DFT results

PBEsol+DMFT at 600 K with a fixed double counting, paramagnetic predicts that Mo3Be8Al (R3m) has an E<sub>g</sub> (DMFT, paramagnetic) of 0.0 eV, an effective mass enhancement from dynamical mean-field theory of 1.1, a coefficient of the T-linear electronic heat capacity per formula unit in DMFT of 15.4 mJ/(mol K²), a max. local √⟨m_z²⟩ (DMFT) of 1.72 μ_B and a largest long-lived local moment along one axis in paramagnetic DMFT of 0.2 μ_B.